Calculated properties

We ran RPBE//rev-vdW-DF2 on AlH2 adsorbed on Mo(110) (remark: the same calculation in rev-vdW-DF2 missed its lab check; some starts fell apart, so it may be short-lived) and found that its formation energy (against Al(s) and H2(g)) is -1.07 eV. We ran DFT (r2SCAN) on an O atom (bonded to 3 In and 1 Zn at 2.02 to 2.20 Å) in amorphous In-Zn oxide (In:Zn = 1:2) (defect-free, quenched sample 2) (remark: such values missed their lab check; a learned potential made the glass) and found that its quadrupole coupling C_Q of ¹⁷O is -2.13 MHz and its field-gradient asymmetry η is 0.14. When the reaction Ru(PhEt)(Et-chd·H)* + H2 → Ru(Et-chd·H)(H2)* + PhEt (with further changes of bonds) on methylated amorphous SiO2 (a model of SiOCH), with 2.8 Si-CH3 and 1.4 OH per nm², carrying the product of O-H* + Ru(PhEt)(Et-chd) → O-Ru(PhEt)(Et-chd·H)* (1.45 nm² cell, gas at 10 Pa) is calculated with transition-state theory on HSE06-D3(BJ)//r2SCAN+rVV10 (remark: not checked against measurements; a lower path may exist; a structure isn't fully relaxed; an unconfirmed saddle; one patch of a glass that a learned potential made; other bonds change too; the saddle may be that of another motion; the slab may have a lower form; with estimated vibrations), the log10 of the net rate per site in s⁻¹, ignoring competing reactions (150 °C) is -9.6, the log10 of the net rate per site in s⁻¹, ignoring competing reactions (250 °C) is -7.2, the log10 of the net rate per site in s⁻¹, ignoring competing reactions (350 °C) is -5.6 and the log10 of the net rate per site in s⁻¹, ignoring competing reactions (450 °C) is -4.4. When an O atom (bonded to 2 In and 2 Zn at 2.00 to 2.16 Å) in amorphous In-Zn-O with In:Zn = 1:3 (no defects, quench #1) is calculated with r2SCAN with semicore states (remark: such values missed their lab check; a learned potential made the glass), the quadrupole coupling C_Q of ¹⁷O is -1.24 MHz. We ran DD-PBE0 on HSE06 geometries on C on N's site next to a vacancy of O in Si2N2O (Cmc21) (charge +2, spin 1/2, about C1 symmetry, nucleus: C with 3 Si at 1.80 to 1.81 Å, part of the defect and with the most spin) and found that its isotropic ¹³C hyperfine coupling a is 62.3 MHz, its axial ¹³C hyperfine coupling b (A∥ = a + 2b) is 67.4 MHz and its net spin on the atom (in its Voronoi cell) is 0.808 electrons. When an O atom (bonded to 2 Ga and 2 Zn; 3.89 Å from the defect) at interstitial H (charge +1; as a hydroxyl; nearest metals Ga at 2.4 Å, Zn at 2.4 Å, Zn at 2.4 Å, Zn at 2.7 Å and Zn at 2.9 Å) in amorphous Ga-Zn-O with Ga:Zn = 1:2 is calculated with LAK on r2SCAN geometries (remark: such values missed their lab check; a learned potential made the glass; includes a lasting rearrangement of the glass), the quadrupole coupling C_Q of ¹⁷O is -0.53 MHz. When a cobalt-on-hafnium substitution (Co_Hf) in monoclinic hafnium dioxide (net spin moment: 3 μB for charge +2, 2 μB for charge +1, metastable defect configuration for charge +2) is calculated with DD-r2SCAN (remark: the same atoms are lower as another defect; the spin is unsure; from an extrapolated curve; such values missed their lab check), the relaxation energy (charge +2, from the geometry of charge +1) is 1.18 eV and the Huang Rhys factor (charge +2, from the geometry of charge +1) is 38. We ran HISS + one-dimensional multiphonon theory with HSE06 coupling on an iridium-on-silicon substitution (Ir_Si) in beta-trisilicon tetranitride (#176) (M_tot = 0 μ_B at q = -3, M_tot = 1 μ_B at q = -4) (remark: a lower electronic state was found; an unsure charge correction; other routes probably dominate; the repulsion is overstated; such values missed their lab check badly, and real capture can be far faster) and found that its direct multiphonon capture cross-section at 300 K (electron capture at charge -3) is 1.8e-23 cm². When the gas-phase dissociative ionization e⁻ + Te(OMe)2 → Te(OMe) + OCH3⁺ (rearranged) + 2 e⁻ is calculated with B2GP-PLYP-D3(BJ)//ωB97X-D3(BJ) (remark: not checked against measurements), the thermochemical threshold energy at 0 K is 9.53 eV. When the gas-phase reaction MoHCl3 → MoCl2 + HCl is calculated with ωB97M(2)//PBE0-D3(BJ) (remark: not checked against measurements; the products need a change of spin), the activation enthalpy at 298 K (one step) is 255.1 kJ/mol. We ran harmonic transition-state theory on r2SCAN+rVV10//rev-vdW-DF2 on the CH3NCHO + O → CH3NCO + OH reaction with all species adsorbed on Cu(111) (remark: the same calculation in rev-vdW-DF2 missed its lab check on barriers) and found that its log10 of the forward rate constant in s⁻¹ (200 °C, per site at unit coverages) is -2.0, its log10 of the forward rate constant in s⁻¹ (300 °C, per site at unit coverages) is 0.7, its log10 of the forward rate constant in s⁻¹ (400 °C, per site at unit coverages) is 2.6 and its log10 of the backward rate constant in s⁻¹ (300 °C, per site at unit coverages) is 2.3. We ran rev-vdW-DF2 with HSE06 band edges on a tin-on-silicon substitution (Sn_Si) in zincblende GeSi (chemical potentials referenced to the elemental phases) (remark: not checked against measurements) and found that its formation energy with Fermi level in mid gap is 0.48 eV and its most stable charge with Fermi level in mid gap is 0.00 e.